DFT results

Crystal	Symmetry	System	Method	Remark	Result
(101) surface of α-cristobalite SiO2 with a single-silanol density of 4.9 nm⁻²	-	etch step (*O)2SiF2 + PF5(g) → (*O)SiF3 + *OPF4 (PF5 breaking the Si-O back bond; once the site has reacted with 1 HF), in-plane cell area of 1.63 nm²	r2SCAN+rVV10	-	ΔZPE‡ (relative to the adsorbed state) 0.02 eV; ZPE correction to the transition-state energy relative to the separated reactants 0.03 eV; ZPE correction to the reactant adsorption energy 0.01 eV; zero-point energy correction to the reaction energy relative to the separated reactants 0.03 eV
amorphous InGaZnO4 of low density (5.53 g/cm³)	-	O atom (bonded to 3 In and 1 Zn; 3.05 Å from the defect) at an O vacancy holding one H (charge +1; as H on metal; the missing O was bonded to 3 In and 1 Ga; nearest metals Ga at 1.9 Å, In at 2.3 Å, In at 2.4 Å, In at 2.5 Å and In at 3.0 Å)	HSE06 on r2SCAN geometries	such values missed their lab check; a learned potential made the glass	NQCC C_Q for ¹⁷O -1.24 MHz
amorphous Al2O3 with 7.2 OH per nm²	-	reaction Ru(tmm)(CO)3 → Ru(tmm)(CO)2* + CO (Ru(tmm)(CO)3 = tricarbonyl(trimethylenemethane)ruthenium) at a full inhibitor layer of (dimethylamino)trimethylsilane (bound by SiMe3(NMe2) + H* → SiC3H9* + C2H7N; 2.7 per nm²), 1.11 nm² cell, gas at 10 Pa	transition-state theory on ωB97M-V//r2SCAN+rVV10	not checked against measurements; a higher saddle may lie on the way; from a constrained structure, not a true saddle; one patch of a glass that a learned potential made; the slab has a lower form; with estimated vibrations	log10 of net reaction events per site per second at 150 °C, disregarding competing reactions -26.3; log10 of net reaction events per site per second at 250 °C, disregarding competing reactions -21.3; log10 of net reaction events per site per second at 350 °C, disregarding competing reactions -17.9
beta-Si3N4	-	Rh_Si center, total spin moment of 0 μB in the -3 charge state and 1 μB in the -4 charge state	HISS	one charge is never the lowest (negative U); the spin is unsure; an unsure charge correction; such values missed their lab check	vertical photoluminescence energy for electron capture at charge -3 0.34 eV; optical ionization energy (vertical) for electron detrapping from charge -4 2.42 eV; classical (Franck-Condon) emission energy for radiative hole capture at charge -4 4.20 eV; E_opt (vertical), hole photoionization to the valence band from charge -3 6.29 eV
H2O on a fluorinated monoclinic HfO2(001) slab with 7.6 F in bridging sites per nm²	-	coverage 0.95 × 10¹⁴ cm⁻², molecular state	r2SCAN+rVV10	one of several forms of this termination; the surface is metastable, as it has a lower form	closest bonding distance of adsorbate O to surface Hf 2.26 angstrom; shortest hydrogen bond (O-H···O), adsorbate H to acceptor 1.90 angstrom; largest O-H bond length change upon adsorption 0.025 angstrom
bare Mo(110)	-	surface Mo atom (bonded to 10 Mo, and to C and Zn of the adsorbate; 0.2 Å above the adsorbate-free surface's top heavy atom) beside intact adsorbed ZnEt2, coverage 0.89 per nm²	r2SCAN on r2SCAN+rVV10 geometries	at best metastable, as a reacted form is lower	ground-state q_Bader(Mo) 0.21 e; Bader charge of Mo with the core hole (hole charge included) -0.25 e
NiSi	Pnma	freestanding 0.42-nm-diameter nanowire oriented along the [100] direction, 6 atoms/cell, cell formula Ni3Si3	RPBE on rescaled r2SCAN geometries	this method missed its lab check on elements' work functions; partly reconstructed from the ideal cut; counted from a Fermi level inside its gap	work function 4.44 eV
Si(110)–H surface	-	band of the Ge-H stretch of GeH bonded to three Si (one mode per cell) at the reacting site before the step H* + H* → H2(g) (at two bonded surface atoms (Si-H and Ge-H)), simulation cell of 1.3 nm²	rev-vdW-DF2	-	harmonic frequency 1977 cm-1
the reaction CH3CH* + O* → CH3C* + OH* on Ru(10-15)	-	-	rev-vdW-DF2	not checked against measurements	ΔrE for separately adsorbed species -0.18 eV
H loss from cyclo[CH2CH2CH2CH2CH2CH]* to the surface, giving cyclo[CH2CH2CH2CH2CHCH]* + H*, on Cu(111)	-	-	rev-vdW-DF2	-	length of the breaking C-H bond in the transition state 1.45 angstrom; ν‡ (magnitude of the imaginary frequency, fixed slab) 893 cm-1; net Bader charge on the adsorbate in the activated complex -0.14 e; change in forward activation energy on including zero-point energy -0.15 eV